[SG4] CdSiBr6 (space group R-3): compression modulus = 24 GPa